Calculated properties

rev-vdW-DF2 on r2SCAN+rVV10 geometries gives single Mg atom on Se-deficient freestanding monolayer 1H-MoSe$_{2}$, one Se atom removed from the top surface (remark: the same calculation in r2SCAN+rVV10 missed its lab check) a binding energy (at its deepest site, against the free atom, positive if bound) of 1.45 eV, an energy relative to the free atom (at the transition state for passing through) of 2.77 eV, an energy relative to an adatom on the pristine sheet (at its deepest site) of -1.11 eV and an energy relative to an adatom on the pristine sheet (at the transition state for passing through) of 3.11 eV.
optB88-vdW//rev-vdW-DF2 predicts that the reaction MoCp(CO)2(NO)* → MoCp(CO)2* + NO* on Mo(321) (remark: this method puts whole depositions too far uphill) has a reaction energy (each species adsorbed separately) of -0.11 eV.
LAK on r2SCAN geometries gives a Ga atom (bonded to 4 O; 2.44 Å from the defect) at interstitial H (charge +1; as a hydroxyl; nearest metals Ga at 2.4 Å, In at 2.7 Å, Zn at 2.9 Å, In at 2.9 Å and Zn at 3.2 Å) in a-InGaZnO$_{4}$ at a low density of 4.75 g/cm³ (remark: such values missed their lab check; a learned potential made the glass) a quadrupole coupling C_Q of ⁷¹Ga of 26.3 MHz.
rev-vdW-DF2 with spin-orbit coupling gives a 5-layer stack of BN in Ab Ca Ac Ca Ab stacking (sites lettered from the bottom, anions in capitals) (remark: not checked against measurements) a valence band maximum relative to the vacuum above (at 0.93 of the way from Γ to K) of -5.908 eV, a share of the valence band maximum on layer 1 from the bottom of 2 %, a share of the valence band maximum on layer 2 from the bottom of 26 %, a share of the valence band maximum on layer 3 from the bottom of 44 %, a share of the valence band maximum on layer 4 from the bottom of 26 % and a share of the valence band maximum on layer 5 from the bottom of 2 %.
B3LYP-D4/C-PCM predicts that the second transition state in the aqueous cleavage of the Si-O bond of Si(OH)-O at a corner of the prism Si6O9, on the edge between its two triangles, whose other corners bear H (a cluster model of SiO2) by HF with H3O⁺ (3 further explicit waters, etchant at 1 mol/L, its parts already together, associative path; at this point: Si-O breaks and H transfer) has a Si-O distance (bond to the leaving group) of 1.929 Å and a magnitude of the imaginary frequency of 446 cm-1.
r2SCAN on r2SCAN+rVV10 geometries gives a Cl atom (bonded to 3 Ru of the surface; one of 4 alike) of reacted SnCl4 (split into Sn (on Ru) and 4 × Cl (on Ru)) on adsorbate-free Ru(0001) (coverage 0.99 per nm²) (remark: other products may be lower) a Bader charge of Cl (ground state) of -0.49 e, a Bader charge of Cl (with the core hole, counting its charge) of -0.03 e, an adsorbate's gain of Bader electrons with the core hole (which overstates the charge transfer) of 0.68 and a range of the initial-state Cl 2p3/2 shifts over the like atoms (highest less lowest) of 0.16 eV.
r2SCAN+rVV10 predicts that SiHMe3 adsorbed on fluorinated monoclinic HfO2(001), with 7.6 bridging F per nm² (coverage 0.95 per nm², intact) (remark: one of several forms of this termination; the surface is metastable, as it has a lower form) has a shortest bond from adsorbate H to surface Hf of 2.11 Å, a largest change in Si-H bond length on adsorption of 0.025 Å and a largest change in Si-C bond length on adsorption of -0.014 Å.
rev-vdW-DF2 + harmonic transition-state theory predicts that inward diffusion of N at the Ni/Si-terminated NiSi(111) surface (axes b < a < c, 1.3 N atoms/nm², from its most stable site up to 2.15 Å deep to that 2.15 to 4.3 Å deep) (remark: not checked against measurements; a whole plane shifted sideways, so it may depend on the slab's size) has a log10 of the rate constant in s⁻¹ (200 °C) of 0.9, a log10 of the rate constant in s⁻¹ (300 °C) of 3.1 and a log10 of the rate constant in s⁻¹ (400 °C) of 4.6.
r2SCAN-D4//ωB97X-D3(BJ) predicts that gaseous Zr(NEtMe)3 (name: tris(ethylmethylamido)zirconium) (remark: not checked against measurements; more diffuse functions might bind the anion more) has an adiabatic electron affinity of 0.08 eV and an anion vertical detachment energy of 0.08 eV.
rev-vdW-DF2//r2SCAN+rVV10 predicts that the reaction AlCH3(g) → AlCH3* (adsorption of a growth species) on H-covered 2×2 AlN(0001) with adsorbed N adatoms (1.00 nm² cell) (remark: not checked against measurements; a bond of the slab itself opens) has an adsorption energy (negative if bound) of -2.23 eV.
CCSD(T)//ωB97X-D3(BJ) gives electron-impact ion-pair formation from gas-phase TiF$_{2}$(NH$_{3}$) giving TiF(NH$_{3}$)⁺ and F⁻ (remark: not checked against measurements) a thermochemical threshold energy at 0 K of 9.24 eV.
r2SCAN+rVV10//rev-vdW-DF2 gives the reaction CH3C* → CH3* + C* on Cu(111) (remark: the same calculation in rev-vdW-DF2 missed its lab check) an activation barrier from the adsorbed reactant of 2.31 eV.
r2SCAN on r2SCAN+rVV10 geometries gives intact adsorbed SiH2Cl2 on bare, unpassivated (0001) surface of the α polymorph of Al$_{2}$O$_{3}$ (coverage 0.73 per nm²) (remark: at best metastable, as a reacted form is lower) a shift of the vacuum level by the adsorbate (relative to the adsorbate-free surface) of -0.49 eV.
DFT (PBEsol) gives P-doped Σ7 (321)[$\bar{1}$11] symmetric tilt grain boundary in fcc Rh (one solute atom per 0.81 nm²) (remark: only its sign in r2SCAN was checked against measurements) a Rice-Wang change in the work of separation per solute atom (negative if embrittling) (solute at its most stable site on either fracture surface) of -0.91 eV.
r2SCAN molecular dynamics predicts that one impact of a neutral 6.8 eV Xe atom on clean (111) surface of platinum (incident at 30° from the normal, on a line that passes 2.00 Å from Pt at the top and 1.15 Å from Pt at the top, slab at 0 K, depths below the host's highest atom, negative above it) (remark: one trajectory, not a mean) has a distance from the projectile to its nearest atom (at 160.7 fs) of 2.67 Å, a distance from the projectile to its nearest atom (at 190.7 fs) of 3.02 Å, a distance from the projectile to its nearest atom (at 220.7 fs) of 3.44 Å, a distance from the projectile to its nearest atom (at 280.7 fs) of 4.21 Å and a distance from the projectile to its nearest atom (at 310.7 fs) of 4.65 Å.
RPBE ΔSCF on r2SCAN+rVV10 geometries gives a surface Ti atom (bonded to 7 Si, and to N and Ta of the adsorbate; 0.1 Å above the adsorbate-free surface's top heavy atom) beside reacted Ta(NtBu)(NEt2)3 (split into C12H29N3Ta (on Si and Ti) and C4H10N (on Si and Ti)) on bare C54-TiSi2(001) (coverage 0.64 per nm²) (remark: its lab check passed, but had no case like this; the thin slab distorts; the surface is metastable, as it has a lower form; its calibration, in a metal, may not carry over; other products may be lower) a core-level Ti 2p3/2 binding energy (from the Fermi level, calibrated to one measured line) of 453.90 eV.
scalar-relativistic ωB97M-V gives an isolated Cl⁰–Cd⁰ atom pair (lowest electronic state found, head-on collision, by centre-of-mass energy) (remark: not checked against measurements) a distance of closest approach (at 1 eV) of 1.839 Å, a distance of closest approach (at 3 eV) of 1.745 Å, a distance of closest approach (at 10 eV) of 1.563 Å, a distance of closest approach (at 30 eV) of 1.330 Å, a distance of closest approach (at 100 eV) of 1.042 Å and a distance of closest approach (at 300 eV) of 0.807 Å.
r2SCAN+rVV10 predicts that a vacuum-separated ZrO$_{2}$ (110) slab containing 6 cation planes and constructed from the tetragonal structure (space group P42/nmc) (indexed on a 3.6 × 3.6 × 5.2 Å cell, with 1 × (O added as a peroxide) on each face per 26 Å² cell) (remark: not checked against measurements; it may have no barrier to the lower form; only metastable; the k-mesh can miss a band edge) has an electron affinity (from the bulk band edge, mean of both faces) of 3.51 eV.
DFT (r2SCAN) gives GaN (wurtzite), Be content 8.33% and Sn content 8.33% of cation sites (stress-free, one quasi-random Ga40Be4Sn4N48 cell, single domain) (remark: not checked against measurements) a piezoelectric constant e33 of 0.74 C/m², a piezoelectric constant e31 of -0.41 C/m², a piezoelectric constant e15 of -0.27 C/m² and a piezoelectric constant e31,f of a clamped film of -0.59 C/m².
r2SCAN+rVV10 predicts that a free-standing (112) film of 8 cation layers cut from tetragonal (P42/nmc) Hf0.5Zr0.5O2 (indexed on a 3.6 × 3.6 × 5.2 Å cell, Hf and Zr in alternate planes, with 5 H2O taken up on each face per 37 Å² cell) (remark: this method missed its lab check; the film left that phase as it relaxed, and what it became depends on the search; rough, as the bare film leaves this phase) has an energy change from the bare film (per H2O taken up, negative if favorable) of -1.337 eV.
B2GP-PLYP-D3(BJ)//ωB97X-D3(BJ) gives the gas-phase dissociative electron attachment e⁻ + SnFCl2 → SnCl2 + F⁻ (remark: not checked against measurements) a thermochemical threshold energy at 0 K of -0.58 eV.
DFT (r2SCAN) gives F_i at the tetragonal MoSi$_{2}$(110)/Ta-terminated WC-type TaN(0001) coincidence-lattice interface (one solute atom per 0.71 nm², matched at 4:9 surface cells, rotated by 0.1°, TaN strained by 2.8% and 2.5%) (remark: not checked against measurements; an idealized interface, with no sites tried inside the TaN; the host has moments that may be an artifact; the conductor would break within itself first) a free-surface segregation energy from an interstitial site in bulk MoSi2 (negative if bound) (solute on the MoSi2 fracture surface) of -6.37 eV.
r2SCAN+rVV10 gives the Ruddlesden–Popper (RP) compound Ba$_{2}$TiO$_{4}$ ((001) film at +2% biaxial strain, space group Cmcm) (remark: not checked against measurements) an effective coordination number of Ti of 5.2, a largest displacement of Ti from its ideal site of 0.10 Å and a largest displacement of O from its ideal site of 0.11 Å.
ωB97X-D3(BJ) predicts that gaseous SiF4(PMe3) (name: tetrafluoro(trimethylphosphine)silicon) has a shortest Si-F distance (center to ligand) of 1.613 Å, a longest Si-F distance (center to ligand) of 1.618 Å, a Si-P distance of 2.418 Å, a smallest F-Si-F angle of 96 degrees, a largest F-Si-F angle of 119 degrees and a smallest F-Si-P angle of 84 degrees.
DFT (r2SCAN) predicts that tetragonal tungsten disilicide (WSi$_{2}$) (space group #139) (C11b structure, under a constant hydrostatic pressure of 4 GPa, in shear on (110) along [1-11], other stresses relaxed, stress and strain counted from the hydrostatic state) has a shortest Si-Si distance (among the unstrained crystal's neighbours, at the highest stress) of 2.52 Å, a longest Si-Si distance (among the unstrained crystal's neighbours, at the highest stress) of 2.95 Å, a shortest W-Si distance (among the unstrained crystal's neighbours, at the highest stress) of 2.52 Å and a longest W-Si distance (among the unstrained crystal's neighbours, at the highest stress) of 2.93 Å.
r2SCAN with semicore states predicts that an O atom (bonded to 2 In and 2 Zn at 2.00 to 2.25 Å) in amorphous In-Zn-O with In:Zn = 1:1 (defect-free, quenched sample 4) (remark: such values missed their lab check; a learned potential made the glass) has a quadrupole coupling C_Q of ¹⁷O of -1.08 MHz.
DFT (r2SCAN) gives a native Ga interstitial in zincblende gallium phosphide (in its lowest form at each charge) (remark: not checked against measurements) a relaxation volume (charge +3, Fermi level at the valence band top) of 24.7 Å³, a relaxation volume (charge +3, Fermi level at the conduction band bottom) of 15.5 Å³, a slope of the formation energy with tensile biaxial strain in the (001) plane (charge +3, Fermi level at the valence band top) of -155 meV/% and a slope of the formation energy with tensile strain under uniaxial stress along [110] (charge +3, Fermi level at the valence band top) of -76 meV/%.
r2SCAN+rVV10 gives single Al atom on Se-deficient freestanding monolayer GaSe, one Se atom removed from the top surface (at the transition state for passing through) a height above the sheet's mid-plane of -3.27 Å, a Bader charge of Al of 1.62 e, a Hirshfeld moment of Al of 0.47 μB, a net spin moment of 1 μB, a shortest Al-Se distance of 2.41 Å and a deformation energy of the sheet of 2.66 eV.
rev-vdW-DF2 predicts that the reaction SiF3CH3* → CH3* + SiF3* on Si-terminated NbSi2(10-12) (remark: not checked against measurements) has a reaction energy (each species adsorbed separately) of -0.34 eV.
r2SCAN+rVV10 with HSE06 band edges predicts that La on Ga's site in zinc-blende GaSb (space group F-43m) (remark: an unsure finite-size correction; not converged with the cell's size; spin-orbit coupling matters here, and is left out; less sure for a partly filled d or f shell; a charge may not be stable) has a transition level above valence band (+2/0) of 0.19 eV and a transition level below conduction band (+2/0) of 0.69 eV.
r2SCAN+rVV10 gives an antiparallel bilayer of CdI2-type CaCl2 on InSe sliding from AbbA BaC to AbbA CbA stacking (sites lettered from the bottom, anions in capitals, strained to a common lattice) (remark: not checked against measurements) a sliding barrier (out of AbbA BaC stacking) of 19.62 meV per unit cell, a sliding barrier per area (out of AbbA BaC stacking) of 1.398 meV/Å², a sliding barrier (out of AbbA CbA stacking) of 13.23 meV per unit cell and a peak interlayer shear stress (out of AbbA BaC stacking) of 286 MPa.
transition-state theory on HSE06-D3(BJ)//r2SCAN+rVV10 gives the etch step (*Ge)SiCl3 + Cl(g) → *Ge• + SiCl4(g) (Cl• breaking the last Si-Ge back bond, from the Si side; once the site has reacted with 2 Cl2; Ge in place of two of the site's Si neighbours) on mono-Cl-terminated Si(100)-(2×1) (one Cl bonded to each dimer atom) (1.18 nm² cell) (remark: this method missed its lab check on barriers; includes the strain of a crowded layer; semilocal DFT tends to lower or remove radicals' barriers) a log10 of the rate constant of crossing the barrier in s⁻¹ (from the adsorbed state, 25 °C) of 2.5, a log10 of the rate constant of crossing the barrier in s⁻¹ (from the adsorbed state, 250 °C) of 6.9 and a log10 of the rate constant of crossing the barrier in s⁻¹ (from the adsorbed state, 600 °C) of 9.2.